| formula | case | functional | remark | mean internuclear distance r of the bonds taking part in the stretch [angstrom] |
|---|---|---|---|---|
| amorphous SiO2 with 4.1 OH per nm² | band of the symmetric C-H stretch of CH3 bonded to C (2 modes per cell) at the reacting site before the step O-H* + (O)2Hf(NEtMe)2* → (O)3Hf(NEtMe)* + HNEtMe (earlier: Hf(NEtMe)4 binds at O-H and loses NEtMe as HNEtMe, then the grafted group loses NEtMe as HNEtMe to another O-H), 1.5 nm² cell | PBEsol | one small patch, and a learned potential made the glass | 1.105 |